First-principles data

At the optB88-vdW//rev-vdW-DF2 level, H2* dissociation to 2 H* on Rh(111) + 2.5 MeCp/nm² (simulation cell of 1.57 nm² in the surface plane) (remark: the same calculation in rev-vdW-DF2 missed its lab check on clean surfaces' barriers; any barrier to entering the layer is left out; no saddle, as the path falls straight to the products) shows a maximum energy along the proposed reaction path, relative to the gas-phase reactant of 0.07 eV. According to rev-vdW-DF2, AlI3* dissociating to AlI2* + I* on Al/Ni-terminated NiAl(110) at 3.0 Me-amd/nm² (1.64 nm² cell, Me-amd: N,N'-dimethylacetamidinate) (remark: this method missed its lab check on clean surfaces' barriers; any barrier to entering the layer is left out; no saddle, as the path falls straight to the products) has a maximum energy along the proposed reaction path, relative to the gas-phase reactant of -0.41 eV. At the rev-vdW-DF2 level, the dissociation of adsorbed MoCl5 into adsorbed MoCl4 and Cl on Cl-precovered Mo(321) (7.2 Cl atoms per nm²) (simulation cell of 1.11 nm² in the surface plane) (remark: this method missed its lab check on clean surfaces' barriers; the barrier may be too high, as the path starts above the reactants' lowest state; the layer rearranges into a higher form than its reference, and a lower one may exist; any barrier to entering the layer is left out; no saddle was found on the path) shows a maximum energy along the proposed reaction path, relative to the gas-phase reactant of -2.67 eV. According to RPBE//rev-vdW-DF2, the surface reaction SiCl4(ads) → SiCl3(ads) + Cl(ads) on ScSi(010) with mixed Sc/Si termination (c < a < b) (remark: it probably has a faster way to split; no saddle, as the path falls straight to the products; a reactant or product has no intact minimum) has a maximum energy along the proposed reaction path, relative to the gas-phase reactant of 0.09 eV.